formula; symmetry; case; method; vacuum work function [eV]
Nb5W3; R-3m; (01-18) surface; r²SCAN; 4.6
orthorhombic Ca2Cd5 (120) surface; Ibam, No. 72; -; r²SCAN; 3.5
orthorhombic GeTa2 (210) surface; Pnma, No. 62; -; r²SCAN; 4.5
LaNi3In6; Pmmn; (013) surface, no spin; r²SCAN; 4.0
tetragonal CaSi3Sr4 (112) surface; I4/mcm, No. 140; -; r²SCAN; 2.1
cubic MgZr3 (221) surface; Pm-3n, No. 223; -; r²SCAN; 3.5
TaRu2; I4/mmm; (105) surface; r2SCAN+rVV10; 4.7
CHf2Sn MAX phase (10-10) surface; -; -; r²SCAN; 3.8
orthorhombic Ga2NiSc (021) surface; Cmcm, No. 63; without spin polarization; r²SCAN; 3.9
trigonal C2NV6 (10-11) surface; P-31m, No. 162; -; r²SCAN; 3.2
tetragonal Ba2Sb (101) surface; I4/mmm, No. 139; -; r2SCAN+rVV10; 2.4
orthorhombic CoSnY (101) surface; Pnma, No. 62; -; r²SCAN; 3.4
Ni4Zn3Ge; I4/mmm; (112) surface, no spin; r²SCAN; 4.4
Ti5N4; I4/m; (001) surface; r²SCAN; 2.9
tetragonal Ga4HoTi2 (101) surface; I4/mmm, No. 139; -; r²SCAN; 4.5
orthorhombic MgPd3Sn (100) surface; Cmcm, No. 63; -; r²SCAN; 4.5
orthorhombic C2GaV5 (013) surface; Immm, No. 71; -; r²SCAN; 3.9
OsSi; Pm-3m; (110) surface; r²SCAN; 5.1
tetragonal SiZr2 (211) surface; I4/mcm, No. 140; -; r²SCAN; 4.0
Ga4Se; I4/m; (130) surface; r2SCAN+rVV10; 4.5
monoclinic FeGe (31-2) surface; -; -; r²SCAN; 4.6
orthorhombic InNi2Sc6 (101) surface; Immm, No. 71; without spin polarization; r²SCAN; 3.8
orthorhombic In2Pt2Sc (113) surface; Pmmn, No. 59; -; r2SCAN+rVV10; 4.2
tetragonal Mg4NaSn2 (221) surface; P42/mnm, No. 136; -; r²SCAN; 4.0
monoclinic Au2La5 (30-1) surface; C2/c, No. 15; -; r²SCAN; 2.8
orthorhombic Nb3Zr (015) surface; Immm, No. 71; -; r²SCAN; 3.7
tetragonal Si2Ta3 (201) surface; P4/mbm, No. 127; -; r²SCAN; 4.5
monoclinic In5Ni2Sc4 (001) surface; P2/m, No. 10; without spin polarization; r²SCAN; 4.0
hexagonal BiInO2 (10-11) surface; P63/mmc, No. 194; -; r²SCAN; 4.5
trigonal Al2PrSi2 (10-11) surface; P-3m1, No. 164; -; r²SCAN; 3.5
orthorhombic CrV5 (010) surface; Cmmm, No. 65; -; r2SCAN+rVV10; 4.7
GdPdSi3; I4mm; (100) surface; r2SCAN+rVV10; 4.1